Within GGA-PBE, orthorhombic In3Sb2As (#36) (remark: doubtful: it includes the strain energy of another functional's geometry) is found to have an energy of mixing from InSb and InAs in the P63mc structure of 6.493 meV/atom.